Computed values

Formula & Symmetry & System & Functional & Average DOS within approximately ±0.4 eV of the Fermi level [states/eV per atom] \\
\hline
Zr$_{2}$ZnN & R$\bar{3}$m & Sn substitutional on Zr, 1 in every 14 substituted & r2SCAN+rVV10 & 0.439 \\